Computed values

Pb2Si3C5(100) (space group C2, monoclinic), 11.2 Å thick film
functional: PBE
calculated minimum direct band gap: 1.002 eV

HfSSe (space group P3m1, trigonal), neutral vacant selenium site, relative to the pure elements, supercell of 27 atoms
functional: optB88-vdW
remark: doubtful: it includes the strain energy of another functional's geometry
formation energy E_f: 3.59 eV

A15 trivanadium silicide (space group Pm-3n, cubic), neutral vanadium-on-silicon antisite defect, 32-atom simulation cell, Si-rich chemical potentials
functional: MACE-MPA-0 (machine-learned potential)
formation energy E_f: 2.36 eV

PbZrS2F2, neutral Pb-on-Zr antisite in a sheet, 24-atom cell, from the pure elements
functional: PBEsol
formation energy E_f: 5.90 eV